Simulation summary

SevenNet-0 (machine-learned potential) run on MgP2O6 (P-31m) finished: elastic modulus C44 = 70.48 GPa, Poisson's ratio (Hill) = 0.022, aggregate compressional wave velocity V_P = 7.094 km/s, v_t (polycrystal) = 4.958 km/s, Debye temperature derived from elastic moduli = 782.4 K
r²SCAN run on CuAl2Se4 (I-42m) finished: bulk modulus B_0 = 44 GPa
MACE-MPA-0 (machine-learned potential) run on MoCo2 (Cmcm), at 20 GPa finished: lowest zone-centre optic mode frequency (negative when imaginary) = 112.4 cm-1
r²SCAN run on Cd4S3Se (I4/mmm), -1% uniaxial strain along [100] finished: lowest zone-centre optic mode frequency (negative when imaginary) = 50.63 cm-1